| compound | system | functional | nearest-neighbour distance d_NN of Co (neighbour: O), charge -2 [Å] |
|---|---|---|---|
| ferroelectric orthorhombic O2Zr | Co interstitial | HSE06 | 1.98 |